Simulation summary

DFT (r2SCAN) predicts that the gallium vanadate(01-12) surface (P3121) has a non-dissociative CH4 adsorption energy with the r2SCAN functional of -0.12 eV.